At the GGA-PBEsol level, the rhombohedral TiTaC (11-20) surface (space group R3m, No. 160) (7.7 Å thick film) shows an average nearest-neighbour interatomic distance of 2.076 Å, a vertical distance between the film's topmost and bottommost nuclei of 6.153 Å and a min. internuclear distance of 2.027 Å.